First-principles data

Calculations on interstitial Mo in α-Al2O3 [R-3c] (net spin 2 μB at charge +4 and 3 μB at charge +3) with DD-r2SCAN (remark: the same atoms are lower as another defect; an unsure charge correction) yield a mass-weighted displacement ΔQ between charge states +4 and +3 of 1.01 amu^½ Å and a maximum displacement of any atom between the q = +4 and q = +3 geometries of 0.09 Å.
Calculations on Ca at the Sn position in cassiterite (tin(IV) oxide) (M_tot = 1 μ_B at q = -1, M_tot = 0 μ_B at q = -2) with r2SCAN yield a mass-weighted displacement ΔQ between charge states -1 and -2 of 0.71 amu^½ Å and a maximum displacement of any atom between the q = -1 and q = -2 geometries of 0.02 Å.
With HSE06, we obtain for interstitial F near the interface of amorphous Al2O3 on amorphous InGaZn4O7 (5.3 Å into the amorphous Al2O3 from interface 1, bonded to 2 Al at charge +1, bonded to 1 Al at charge -1) (remark: one site in one model; the glass itself may hold the carrier; includes a wider rearrangement of the stack; involves a charge at which the stack's own anions bond to each other; its depth differs with its charge; this method missed its lab check; includes rebonding) a mass-weighted displacement ΔQ between charge states +1 and -1 of 23.2 amu^½ Å.
With DD-r2SCAN, we obtain for the C interstitial paired with a substitutional Bi dopant in diamond cubic elemental silicon [Fd-3m] (M_tot = 1 μ_B at q = 0, M_tot = 0 μ_B at q = -1) a mass-weighted displacement ΔQ between charge states 0 and -1 of 1.04 amu^½ Å and a maximum displacement of any atom between the q = 0 and q = -1 geometries of 0.10 Å.
With HSE06, we obtain for C on Si's site next to Ge on Si's site in β-Si3N4 [P63/m] (net spin 0 μB at charge 0 and 1 μB at charge -1, in a metastable form at charge 0) a mass-weighted displacement ΔQ between charge states 0 and -1 of 3.42 amu^½ Å and a maximum displacement of any atom between the q = 0 and q = -1 geometries of 0.51 Å.
Calculations on interstitial H in the near-interface region of the HfO2/In-terminated InAs(001) system (1.3 Å into the InAs from interface 1, the upper cation-terminated (001) face of InAs against HfO2, bonded to 1 O at charge +1, bonded to 1 O at charge -1) with HSE06 (remark: one site in one model; one charge is only metastable; the H stays a proton, with its electrons on the stack's own atoms; its depth differs with its charge; this method missed its lab check; includes rebonding) yield a mass-weighted displacement ΔQ between charge states 0 and -1 of 24.7 amu^½ Å.
Calculations on a vacant O site paired with Mg at the Zn position in wurtzite zinc monoxide [P6_3mc] (M_tot = 0 μ_B at q = +2, M_tot = 1 μ_B at q = +1) with HSE06 (remark: one charge is never the lowest (negative U); the pair isn't bound at some charges) yield a mass-weighted displacement ΔQ between charge states +2 and +1 of 6.07 amu^½ Å and a maximum displacement of any atom between the q = +2 and q = +1 geometries of 0.47 Å.
Calculations on V_O near the SiO2/polar-face 4H-SiC interface (model 3) (0.6 Å into the amorphous SiO2 from interface 2, the C face, (000-1), of 4H-SiC against SiO2, at a site bonded to 1 C + 1 Si) with HSE06 (remark: one site in one model; one charge is only metastable; not converged with the cell's size; this method missed its lab check; includes rebonding) yield a mass-weighted displacement ΔQ between charge states +2 and 0 of 12.1 amu^½ Å.
With HISS, we obtain for Au at the Ga position in ZB gallium monoarsenide (M_tot = 3 μ_B at q = +1, M_tot = 2 μ_B at q = 0) (remark: the spin is unsure) a mass-weighted displacement ΔQ between charge states +1 and 0 of 2.82 amu^½ Å and a maximum displacement of any atom between the q = +1 and q = 0 geometries of 0.12 Å.
With DD-r2SCAN, we obtain for a vacant Al site paired with Mg at the Al position in w-aluminium nitride (M_tot = 2 μ_B at q = -2, M_tot = 1 μ_B at q = -3) (remark: the pair isn't bound at some charges) a mass-weighted displacement ΔQ between charge states -2 and -3 of 1.24 amu^½ Å and a maximum displacement of any atom between the q = -2 and q = -3 geometries of 0.14 Å.
With HSE06, we obtain for the H interstitial paired with a vacant Ga site in beta-gallium sesquioxide (Ga sublattice position coordinated by 4 O atoms, mean separation 1.84 Å, total spin magnetization 1 μB (charge state -1), 0 μB (charge state -2), metastable state of the -2 defect) a mass-weighted displacement ΔQ between charge states -1 and -2 of 2.44 amu^½ Å and a maximum displacement of any atom between the q = -1 and q = -2 geometries of 0.17 Å.
With HSE06, we obtain for Ni at the Ge position in rutile germanium(IV) oxide [P4_2/mnm] (M_tot = 0 μ_B at q = 0, M_tot = 1 μ_B at q = -1) a mass-weighted displacement ΔQ between charge states 0 and -1 of 1.20 amu^½ Å and a maximum displacement of any atom between the q = 0 and q = -1 geometries of 0.12 Å.
With r2SCAN, we obtain for Sc at the Ce position in ceria (ceric oxide) [Fm-3m] (M_tot = 1 μ_B at q = 0, M_tot = 0 μ_B at q = -1) a mass-weighted displacement ΔQ between charge states 0 and -1 of 2.68 amu^½ Å and a maximum displacement of any atom between the q = 0 and q = -1 geometries of 0.20 Å.
With HSE06, we obtain for a near-interface Ga vacancy, SiO2 on (1-100) GaN (6.3 Å deep in GaN, measured from interface 1, 4-fold coordinated by N) (remark: one site in one model; the defect moves or rebonds away from this site; this method missed its lab check; includes rebonding) a mass-weighted displacement ΔQ between charge states +3 and 0 of 12.3 amu^½ Å.
Calculations on interstitial H near the interface of ZrO2/SiO2 on Si(001) (2.1 Å into the amorphous SiO2 from interface 2, the first interface of SiO2 with ZrO2, bonded to 1 O at charge +1, bonded to 1 Zr at charge -1) with HSE06 (remark: one site in one model; one charge is only metastable; this method missed its lab check; includes rebonding) yield a mass-weighted displacement ΔQ between charge states 0 and -1 of 8.2 amu^½ Å.
With r2SCAN, we obtain for Ba at the Zr position in baddeleyite (zirconium(IV) oxide) (M_tot = 1 μ_B at q = -1, M_tot = 0 μ_B at q = -2) (remark: one charge is never the lowest (negative U)) a mass-weighted displacement ΔQ between charge states -1 and -2 of 3.50 amu^½ Å and a maximum displacement of any atom between the q = -1 and q = -2 geometries of 0.23 Å.